Calculated properties

With r²SCAN, we obtain for trigonal zinc beryllium selenide ZnBeSe2 [#156] a formation energy of -0.85 eV per atom.
With r²SCAN, we obtain for tetragonal ordered Ba0.1Sr0.4Ca0.5 [#123] a mean Bader charge (Ba) of 0.58 e, a mean Bader charge (Sr) of 0.77 e and a mean Bader charge (Ca) of -0.73 e.